Computed values

formula & space group & system & functional & remark & result & experiment \\
\hline
Nb4TiCN4 & R3m & - & r2SCAN & - & density of states within about 0.2 eV of the Fermi energy 0.423 states/eV per atom & - \\
In3AlN2As2 & No. 6 & -1.5% uniaxial strain along [100] & SCAN & - & density of states within about 0.2 eV of the Fermi energy 0.105 states/eV per atom & - \\
BiCd3PAs2 & No. 187 & - & revTPSS & - & density of states within about 0.2 eV of the Fermi energy 0.176 states/eV per atom & - \\
CoIr & No. 166 & -1.5% biaxial strain in the (0001) plane & PW91 & not the ground state & density of states within about 0.2 eV of the Fermi energy 1.456 states/eV per atom; average v_F 3.804 10⁵ m/s; degree of spin polarisation around E_F -3.01 %; largest on-site spin moment 1.297 μB & - \\
D03 AlFe3 & - & - & LDA & - & density of states within about 0.2 eV of the Fermi energy 1.270 states/eV per atom; average v_F 1.756 10⁵ m/s; degree of spin polarisation around E_F 17.06 %; largest on-site spin moment 2.137 μB & ordered moment = 2.2 μB (for Fe, Fe site with eight Fe neighbours) \\
MoTaC2 & No. 123 & - & PBE & - & density of states within about 0.2 eV of the Fermi energy 0.470 states/eV per atom; average v_F 6.751 10⁵ m/s; modulus of rigidity (Hill average) 189.0 GPa; Hill Young's modulus E_H 475.4 GPa; elastic tensor component C11 570.0 GPa; elastic tensor component C12 261.2 GPa & - \\
CdI2-type PtSe2 & - & at 2 GPa & PBEsol & - & density of states within about 0.2 eV of the Fermi energy 0.251 states/eV per atom & - \\
Pd2CuAgNi2 & No. 38 & - & PBEsol & - & density of states within about 0.2 eV of the Fermi energy 1.202 states/eV per atom; degree of spin polarisation around E_F -54.72 %; largest on-site spin moment 0.572 μB & - \\
ZrF & No. 225 & at 10 GPa & LDA & - & density of states within about 0.2 eV of the Fermi energy 0.789 states/eV per atom; average v_F 5.709 10⁵ m/s & - \\
Sn2Ge5Pb & No. 160 & - & LDA & - & density of states within about 0.2 eV of the Fermi energy 0.135 states/eV per atom & - \\
AlCuAgPt & No. 47 & - & optB88-vdW & - & density of states within about 0.2 eV of the Fermi energy 0.371 states/eV per atom; average v_F 7.354 10⁵ m/s & - \\
C15 Mo2Hf & - & - & r2SCAN & - & density of states within about 0.2 eV of the Fermi energy 0.488 states/eV per atom & - \\